Simulation summary

Mg8Cd16Zn7MoSe32 in C2
functional: r²SCAN+rVV10
formation energy: -0.87 eV per atom

rhombohedral Y₇In₈VTe₁₆ in R3̄m
functional: HSEsol
magnetic moment: 0.08 μB per atom